First-principles data

Q: What does vdW-DF3-opt2 give for Ga2Al2NP3 (C2)?
A: The V/N is 17.7 Å³/atom.